Simulation summary

Compound & Space group & Method & Formation energy [eV/atom] \\
\hline
CdHgS3Zn & Cc, monoclinic & PBEsol & -0.55 \\